First-principles data

Compound	Symmetry	Case	Method	Remark	Result
LiAu	Pm-3m	on the lattice of LiHg	PBE	-	mean distance to the nearest neighbour 2.890 Å; mean distance from the Au site to its 8 nearest neighbours 2.890 Å
In2Mn2N3Cl3	P-6m2	-	PET-OMat-S (machine-learned potential)	-	lowest optical phonon at the zone centre (negative if imaginary) 31.99 cm⁻¹
Zn2SSe	P3m1	-1.5% biaxial strain in the (0001) plane	Stillinger-Weber (force field)	-	volume 21.0 Å³ per atom
Sn2SeS3	-	two-dimensional (2D) nanosheet, +3% biaxial strain in its plane	HSE06@PBE	-	ionization potential 7.22 eV
ZrSe2	-	sheet, +2.4% uniaxial strain along a shortest lattice vector, other dimensions held	GLLB-SC	-	computed band gap 1.23 eV
NbW3S3Se5	Cm	-	GFN1-xTB (tight binding)	-	computed band gap 0.00 eV
tetragonal SrPd2As2	I4/mmm	at 2 GPa	PBE	-	lowest optical phonon at the zone centre (negative if imaginary) 38.61 cm⁻¹
trigonal ZnSnSSe	P3m1	-	PBE	doubtful: it relaxed to a cell whose proportions differ from the given one's by over 8%	computed band gap 1.20 eV
orthorhombic CuVOSe	Pmm2	-	TPSS	-	density of states within about 0.2 eV of the Fermi level 0.525 states/eV per atom; mean Fermi velocity 2.928 10⁵ m/s; spin polarisation near the Fermi level 65.43 %; largest spin moment on one atom 1.743 μB
monoclinic CaVAsO6	Cm	+1% biaxial strain in the (001) plane	mBJ	doubtful	mean electron mass 8.12 electron masses
monoclinic YScO3	P2/m	-0.5% biaxial strain in the (001) plane	PET-OMAD-S+D3(BJ) (machine-learned potential)	-	energy relative to the unstrained cell 0.264 meV/atom; mean in-plane stress, positive in tension -0.721 GPa
monoclinic AgNiCu2	Cm	-	PBEsol	-	energy of formation 0.13 eV per atom